Computed values

Q: What does a collision-limit estimate on r²SCAN-D4//PBE0-D3(BJ) give for the gas-phase reaction Ir(C5Me5)(cod) → Ir(C5Me5) + cod (cod: 1,5-cyclooctadiene) (remark: not checked against measurements)?
A: The log10 of an upper bound on the high-pressure rate constant in s⁻¹ at 200 °C is -30.9, the log10 of an upper bound on the high-pressure rate constant in s⁻¹ at 300 °C is -21.7 and the log10 of an upper bound on the high-pressure rate constant in s⁻¹ at 400 °C is -15.2.

Task: estimate the a collision-limit estimate on ωB97M-V//PBE0-D3(BJ) result for the gas-phase reaction Hf(NMe2)2 → Hf(NMe2) + NMe2 (remark: not checked against measurements).
Answer: log10 of an upper bound on the high-pressure rate constant in s⁻¹ at 200 °C -22.6, log10 of an upper bound on the high-pressure rate constant in s⁻¹ at 300 °C -15.2 and log10 of an upper bound on the high-pressure rate constant in s⁻¹ at 400 °C -10.1

Task: estimate the a collision-limit estimate on CCSD(T)//PBE0-D3(BJ) result for the gas-phase reaction Ag(hfac)(vtms) → Ag(hfac) + SiMe3(vinyl) (hfac: hexafluoroacetylacetonato, vtms: vinyltrimethylsilane) (remark: not checked against measurements).
Answer: log10 of an upper bound on the high-pressure rate constant in s⁻¹ at 200 °C 4.7, log10 of an upper bound on the high-pressure rate constant in s⁻¹ at 300 °C 7.3 and log10 of an upper bound on the high-pressure rate constant in s⁻¹ at 400 °C 9.1

Q: What does a collision-limit estimate on PBE0-D3(BJ) give for the gas-phase reaction ZrCl(NH2)3 → Zr(NH2)3 + Cl (remark: not checked against measurements)?
A: The log10 of an upper bound on the high-pressure rate constant in s⁻¹ at 200 °C is -38.8, the log10 of an upper bound on the high-pressure rate constant in s⁻¹ at 300 °C is -29.2 and the log10 of an upper bound on the high-pressure rate constant in s⁻¹ at 400 °C is -22.4.

Task: estimate the a collision-limit estimate on PBE0-D3(BJ) result for the gas-phase reaction Ag(hfac)(SMe2) → Ag(hfac) + Me2S (hfac: hexafluoroacetylacetonato) (remark: not checked against measurements).
Answer: log10 of an upper bound on the high-pressure rate constant in s⁻¹ at 200 °C 4.8, log10 of an upper bound on the high-pressure rate constant in s⁻¹ at 300 °C 7.2 and log10 of an upper bound on the high-pressure rate constant in s⁻¹ at 400 °C 8.9

Q: What does a collision-limit estimate on PBE0-D3(BJ) give for the gas-phase reaction SiMe3(OPh) → SiMe3 + OPh (remark: not checked against measurements)?
A: The log10 of an upper bound on the high-pressure rate constant in s⁻¹ at 200 °C is -24.6, the log10 of an upper bound on the high-pressure rate constant in s⁻¹ at 300 °C is -16.9 and the log10 of an upper bound on the high-pressure rate constant in s⁻¹ at 400 °C is -11.4.

Q: What does a collision-limit estimate on CCSD(T)//PBE0-D3(BJ) give for the gas-phase reaction Fe(CO)4(OH2) → Fe(CO)4 + H2O (remark: not checked against measurements; a ground state's spin is unsure; a large T1 diagnostic)?
A: The log10 of an upper bound on the high-pressure rate constant in s⁻¹ at 200 °C is 10.4, the log10 of an upper bound on the high-pressure rate constant in s⁻¹ at 300 °C is 11.6 and the log10 of an upper bound on the high-pressure rate constant in s⁻¹ at 400 °C is 12.5.

Task: estimate the a collision-limit estimate on r²SCAN-D4//PBE0-D3(BJ) result for the gas-phase reaction Zn(SiMe3)Cl → ZnCl + SiMe3 (remark: not checked against measurements).
Answer: log10 of an upper bound on the high-pressure rate constant in s⁻¹ at 200 °C -13.1, log10 of an upper bound on the high-pressure rate constant in s⁻¹ at 300 °C -7.6 and log10 of an upper bound on the high-pressure rate constant in s⁻¹ at 400 °C -3.7

Q: What does a collision-limit estimate on PBE0-D3(BJ) give for the gas-phase reaction Ta(NEt)F3 → Ta(NEt)F2 + F (remark: not checked against measurements)?
A: The log10 of an upper bound on the high-pressure rate constant in s⁻¹ at 200 °C is -49.8, the log10 of an upper bound on the high-pressure rate constant in s⁻¹ at 300 °C is -38.1 and the log10 of an upper bound on the high-pressure rate constant in s⁻¹ at 400 °C is -29.9.

Task: estimate the a collision-limit estimate on ωB97M-V//PBE0-D3(BJ) result for the gas-phase reaction ZnCl2(C2H4) → ZnCl2 + C2H4 (remark: not checked against measurements; a ligand is only loosely held).
Answer: log10 of an upper bound on the high-pressure rate constant in s⁻¹ at 200 °C 12.6

Q: What does a collision-limit estimate on CCSD(T)//PBE0-D3(BJ) give for the gas-phase reaction AlMe2(SiMe3) → AlMe2 + SiMe3 (remark: not checked against measurements)?
A: The log10 of an upper bound on the high-pressure rate constant in s⁻¹ at 200 °C is -14.1, the log10 of an upper bound on the high-pressure rate constant in s⁻¹ at 300 °C is -8.5 and the log10 of an upper bound on the high-pressure rate constant in s⁻¹ at 400 °C is -4.6.

Task: estimate the a collision-limit estimate on CCSD(T)//PBE0-D3(BJ) result for the gas-phase reaction MoF5(NHtBu) → MoF5 + NHtBu (remark: not checked against measurements).
Answer: log10 of an upper bound on the high-pressure rate constant in s⁻¹ at 200 °C -4.5, log10 of an upper bound on the high-pressure rate constant in s⁻¹ at 300 °C -0.1 and log10 of an upper bound on the high-pressure rate constant in s⁻¹ at 400 °C 3.0

Task: estimate the a collision-limit estimate on ωB97M(2)//PBE0-D3(BJ) result for the gas-phase reaction InH2F → InHF + H (remark: not checked against measurements).
Answer: log10 of an upper bound on the high-pressure rate constant in s⁻¹ at 200 °C -15.2, log10 of an upper bound on the high-pressure rate constant in s⁻¹ at 300 °C -9.6 and log10 of an upper bound on the high-pressure rate constant in s⁻¹ at 400 °C -5.7

Task: estimate the a collision-limit estimate on CCSD(T)//PBE0-D3(BJ) result for the gas-phase reaction Sr(MeCp)2 → Sr(MeCp) + MeCp (remark: not checked against measurements).
Answer: log10 of an upper bound on the high-pressure rate constant in s⁻¹ at 200 °C -20.6, log10 of an upper bound on the high-pressure rate constant in s⁻¹ at 300 °C -13.5 and log10 of an upper bound on the high-pressure rate constant in s⁻¹ at 400 °C -8.6

Task: estimate the a collision-limit estimate on CCSD(T)//PBE0-D3(BJ) result for the gas-phase reaction TaMeF4 → TaF4 + Me (remark: not checked against measurements).
Answer: log10 of an upper bound on the high-pressure rate constant in s⁻¹ at 200 °C -13.9, log10 of an upper bound on the high-pressure rate constant in s⁻¹ at 300 °C -8.3 and log10 of an upper bound on the high-pressure rate constant in s⁻¹ at 400 °C -4.4

Task: estimate the a collision-limit estimate on ωB97M(2)//PBE0-D3(BJ) result for the gas-phase reaction InCl(NH2)2 → InCl(NH2) + NH2 (remark: not checked against measurements).
Answer: log10 of an upper bound on the high-pressure rate constant in s⁻¹ at 200 °C -14.7, log10 of an upper bound on the high-pressure rate constant in s⁻¹ at 300 °C -8.9 and log10 of an upper bound on the high-pressure rate constant in s⁻¹ at 400 °C -4.9

Q: What does a collision-limit estimate on ωB97M-V//PBE0-D3(BJ) give for the gas-phase reaction LaCp3(NMe3) → LaCp3 + NMe3 (remark: not checked against measurements)?
A: The log10 of an upper bound on the high-pressure rate constant in s⁻¹ at 200 °C is 9.8, the log10 of an upper bound on the high-pressure rate constant in s⁻¹ at 300 °C is 11.3 and the log10 of an upper bound on the high-pressure rate constant in s⁻¹ at 400 °C is 12.4.

Task: estimate the a collision-limit estimate on r²SCAN-D4//PBE0-D3(BJ) result for the gas-phase reaction W(OMe)6 → W(OMe)5 + OMe (remark: not checked against measurements).
Answer: log10 of an upper bound on the high-pressure rate constant in s⁻¹ at 200 °C -16.7, log10 of an upper bound on the high-pressure rate constant in s⁻¹ at 300 °C -10.3 and log10 of an upper bound on the high-pressure rate constant in s⁻¹ at 400 °C -5.8

Task: estimate the a collision-limit estimate on CCSD(T)//PBE0-D3(BJ) result for the gas-phase reaction AsH2(SMe) → AsH2 + SMe (remark: not checked against measurements).
Answer: log10 of an upper bound on the high-pressure rate constant in s⁻¹ at 200 °C -8.1, log10 of an upper bound on the high-pressure rate constant in s⁻¹ at 300 °C -3.5 and log10 of an upper bound on the high-pressure rate constant in s⁻¹ at 400 °C -0.4

Task: estimate the a collision-limit estimate on PBE0-D3(BJ) result for the gas-phase reaction BH2(NH2) → BH(NH2) + H (remark: not checked against measurements).
Answer: log10 of an upper bound on the high-pressure rate constant in s⁻¹ at 200 °C -30.0, log10 of an upper bound on the high-pressure rate constant in s⁻¹ at 300 °C -21.7 and log10 of an upper bound on the high-pressure rate constant in s⁻¹ at 400 °C -15.9

Q: What does a collision-limit estimate on CCSD(T)//PBE0-D3(BJ) give for the gas-phase reaction FeBr → Fe + Br (remark: not checked against measurements; a ground state's spin is unsure; a large T1 diagnostic)?
A: The log10 of an upper bound on the high-pressure rate constant in s⁻¹ at 200 °C is -11.2, the log10 of an upper bound on the high-pressure rate constant in s⁻¹ at 300 °C is -6.7 and the log10 of an upper bound on the high-pressure rate constant in s⁻¹ at 400 °C is -3.5.

Task: estimate the a collision-limit estimate on ωB97M(2)//PBE0-D3(BJ) result for the gas-phase reaction NbPhCl4 → NbCl4 + Ph (remark: not checked against measurements).
Answer: log10 of an upper bound on the high-pressure rate constant in s⁻¹ at 200 °C -4.2, log10 of an upper bound on the high-pressure rate constant in s⁻¹ at 300 °C -0.1 and log10 of an upper bound on the high-pressure rate constant in s⁻¹ at 400 °C 2.7

Task: estimate the a collision-limit estimate on PBE0-D3(BJ) result for the gas-phase reaction [Y(iPr)3]2 → 2 Y(iPr)3 (remark: not checked against measurements).
Answer: log10 of an upper bound on the high-pressure rate constant in s⁻¹ at 200 °C -0.9, log10 of an upper bound on the high-pressure rate constant in s⁻¹ at 300 °C 2.8 and log10 of an upper bound on the high-pressure rate constant in s⁻¹ at 400 °C 5.4

Task: estimate the a collision-limit estimate on PBE0-D3(BJ) result for the gas-phase reaction Pd(hfac)2 → Pd(hfac) + hfac (hfac: hexafluoroacetylacetonato) (remark: not checked against measurements; the functionals disagree widely).
Answer: log10 of an upper bound on the high-pressure rate constant in s⁻¹ at 200 °C -14.7, log10 of an upper bound on the high-pressure rate constant in s⁻¹ at 300 °C -8.1 and log10 of an upper bound on the high-pressure rate constant in s⁻¹ at 400 °C -3.5